DFT results

According to r²SCAN, the Ag$_3$Pt(111) surface (Pm$\bar{3}$m, No. 221) (6.9 Å thick layer) (remark: doubtful: it includes the strain energy of another functional's geometry) has a surface energy of 1.05 J/m2.
According to HSE06, YLaSiGeO₇ (P1) (remark: doubtful: it includes the strain energy of another functional's geometry) has an energy of mixing from YLaSi2O7 and YLaGe2O7 in the C2 structure of 5.083 meV/atom.